crystal & case & theory & remark & ⁷¹Ga NMR quadrupolar coupling parameter C_Q [MHz] & electric-field-gradient (EFG) asymmetry η \\
\hline
InGaZnO$_4$ (amorphous, quench rate = 3 K/ps) & Ga atom (bonded to 4 O; 2.76 Å from the defect) at an O vacancy holding two H (charge 0; as two H on metals; the missing O was bonded to 1 In, 1 Ga and 1 Zn; nearest metals Zn at 2.1 Å, In at 2.1 Å, Zn at 2.7 Å, Ga at 3.0 Å and Ga at 3.1 Å) & DFT (r2SCAN) & such values missed their lab check; a learned potential made the glass & 28.3 & 0.52 \\